DFT results

According to PET-OMAD-S (machine-learned potential), ordered GaP0.8As0.2 (space group No. 44) (remark: without LO-TO splitting) has a highest phonon wavenumber at q = 0 (without LO–TO splitting) of 371 cm^-1.
At the r²SCAN level, AlBN2 (space group No. 160) (at 6 GPa) shows an a-axis length of 2.829 angstrom, a lattice parameter c of 13.89 angstrom, a density of 3.405 g/cc, a mean nearest-neighbor separation of 1.633 angstrom, a smallest first-neighbour distance of aluminum of 1.789 angstrom and a longest center-to-vertex distance in the Al coordination polyhedron of 1.859 angstrom.